Task: estimate the HSE06 result for hexagonal trivanadium tetrasulfide (space group P63/m, No. 176).
Answer: calculated energy band gap 1.09 eV

Q: What does HSE06 give for cubic Zn3O2F2 (space group F-43m, No. 216)?
A: The calculated energy band gap is 2.42 eV.